Simulation summary

cubic CaHgNi4 [F-43m, No. 216]
functional: DFT-r2SCAN
remark: doubtful: the cells may be in different spin or electronic states, so their differences needn't come from the stated change; without LO-TO splitting
ω_max(Γ): 274 cm^-1

rhombohedral CaCuF6 [R-3, No. 148], -0.8% biaxial strain parallel to (0001)
functional: DFT-r2SCAN
remark: without LO-TO splitting
ω_max(Γ): 573 cm^-1

BaSc3Al8 [P3m1]
functional: DFT-PBEsol
remark: without LO-TO splitting
ω_max(Γ): 415 cm^-1

Sc3RhAl3Sn2 [P-62m]
functional: PET-OMat-S (machine-learned potential)
remark: without LO-TO splitting
ω_max(Γ): 345 cm^-1

cubic Na2AuCl [Fm-3m, No. 225]
functional: DFT-PBEsol
remark: without LO-TO splitting
ω_max(Γ): 150 cm^-1

monoclinic Na2ZnPbSeS3 [Cm, No. 8]
functional: DFT-PBEsol
remark: without LO-TO splitting
ω_max(Γ): 286 cm^-1

ZrRhAu2 [P4/mmm]
functional: HISS
remark: without LO-TO splitting
ω_max(Γ): 185 cm^-1

trigonal Ir2Cd3 [P-3m1, No. 164]
functional: DFT-r2SCAN
remark: without LO-TO splitting
ω_max(Γ): 216 cm^-1

stannite Cu2CdSnSe4, -3.6% biaxial strain parallel to (100)
functional: DFT-PBEsol
remark: without LO-TO splitting
ω_max(Γ): 231 cm^-1

CsRbSe [F-43m]
functional: PET-MAD-S 1.6 (machine-learned potential)
remark: without LO-TO splitting
ω_max(Γ): 94 cm^-1

tetragonal Hf2AuAg3 [P4mm, No. 99]
functional: PET-OMat-S (machine-learned potential)
remark: without LO-TO splitting
ω_max(Γ): 156 cm^-1

rhombohedral Li4BaBi2 [R-3m, No. 166]
functional: DFT-PBEsol
remark: without LO-TO splitting
ω_max(Γ): 357 cm^-1

CoAg2Cu [P4/mmm]
functional: DFT-PBEsol
remark: without LO-TO splitting
ω_max(Γ): 223 cm^-1

orthorhombic Pb3ZnSTe3 [Amm2, No. 38]
functional: DFT-PBEsol
remark: without LO-TO splitting
ω_max(Γ): 218 cm^-1

WSTe [F-43m], on the lattice of SnSTe
functional: DFT-r2SCAN
remark: without LO-TO splitting
ω_max(Γ): 403 cm^-1

chalcopyrite CdSiP2
functional: DFT-PBEsol
remark: without LO-TO splitting
ω_max(Γ): 476 cm^-1

tetragonal Zr2CuAs4 [P-4m2, No. 115], under biaxial strain of +1.5% in the (001) plane, other dimensions fixed
functional: MACE-MPA-0 (machine-learned potential)
remark: without LO-TO splitting
ω_max(Γ): 199 cm^-1

monoclinic Ca2AgAuO4 [C2/m, No. 12]
functional: MACE-MPA-0 (machine-learned potential)
remark: without LO-TO splitting
ω_max(Γ): 466 cm^-1

trigonal K2CuIrH6 [P-3m1, No. 164], +0.5% biaxial strain parallel to (0001)
functional: DFT-r2SCAN
remark: without LO-TO splitting
ω_max(Γ): 1969 cm^-1

Nb2C [P-3m1]
functional: DFT (LDA)
remark: without LO-TO splitting
ω_max(Γ): 639 cm^-1

CaOBr [C2/m]
functional: DFT-r2SCAN
remark: without LO-TO splitting
ω_max(Γ): 814 cm^-1

cubic Co3Ni [Pm-3m, No. 221], at 6 gigapascals
functional: DFT (LDA)
remark: without LO-TO splitting
ω_max(Γ): 287 cm^-1

TaB [Cmcm], +3% shear strain between [100] and [010]
functional: HSE03
remark: without LO-TO splitting
ω_max(Γ): 606 cm^-1

Ca2BiSbO6 [R-3], at 2 GPa
functional: DFT-PBEsol
remark: without LO-TO splitting
ω_max(Γ): 663 cm^-1